Simulation summary

| crystal | symmetry | system | method | longest Ru bond length in the first coordination shell [Å] | volumetric strain [%] |
|---|---|---|---|---|---|
| RuW2NbO8 | #65 | under 6 GPa pressure | DFT (PBEsol) | 2.032 | -2.022 |
| RuTiS4 | #65 | under 5 GPa pressure | DFT (PBEsol) | 2.311 | -3.835 |